{"formula": "tetragonal CuGeSiTi (1 0 0)", "sg": "P4/nmm, no. 129", "case": "3.6 Å thick", "xc": "DFT (PBEsol)", "average DOS within approximately ±0.2 eV of the Fermi level [states/eV per atom]": 0.472}
{"formula": "rhombohedral Ga4PdRh2Y", "sg": "R-3m, no. 166", "xc": "DFT (PBEsol)", "average DOS within approximately ±0.2 eV of the Fermi level [states/eV per atom]": 0.445, "G_Hill [GPa]": 43.99, "polycrystalline Young's modulus (Hill) [GPa]": 118.0, "elastic stiffness constant C11 [GPa]": 232.9, "elastic stiffness constant C12 [GPa]": 114.1, "elastic stiffness constant C13 [GPa]": 81.37}